Calculated properties

According to LAK on r2SCAN geometries, an O atom (bonded to 3 Ga; 3.04 Å from the defect) at an O vacancy holding one H (charge +1; as H on metal; the missing O was bonded to 3 In; nearest metals In at 1.9 Å, In at 2.2 Å, In at 2.3 Å, Ga at 2.9 Å and Ga at 3.5 Å) in non-crystalline InGaZnO₄ formed by cooling at 3 kelvin per picosecond (remark: such values missed their lab check; a learned potential made the glass) has a ¹⁷O C_Q of 4.98 MHz.